{"compound": "FeCoNi", "system": "(001) film, about 11 Å thick (on the ordered crystal's own axes), with Cu for the outermost Fe", "method": "HSE", "theoretical E_gap [eV]": 0.00}
{"compound": "Hg2Cd5MgSe8", "space_group": "Cm, monoclinic", "method": "WC", "theoretical E_gap [eV]": 0.24}
{"compound": "Pd4SrSi4", "system": "(100) slab, about 8 Å thick (on the ordered crystal's own axes), with Ni for the outermost Pd", "method": "HSE", "theoretical E_gap [eV]": 0.00}
{"compound": "Ni3Sb(111) surface", "space_group": "Pm-3m, cubic", "system": "4.2 Å film", "method": "HSE", "theoretical E_gap [eV]": 0.00}